First-principles data

Ba3Ti2O7 [I4/mmm] | hybrid DFT (HSE06) (remark: or more) | HSE06 electron effective mass along the heaviest direction 50 m_e